{"formula": "La3InO6", "sg": "#36", "case": "holes", "xc": "HSE06+SOC", "S (900 K, doping 1e+18 cm⁻³) [μV K⁻¹]": 810, "S (900 K, doping 1e+19 cm⁻³) [μV K⁻¹]": 612, "S (900 K, doping 1e+20 cm⁻³) [μV K⁻¹]": 414, "S (900 K, doping 1e+21 cm⁻³) [μV K⁻¹]": 220}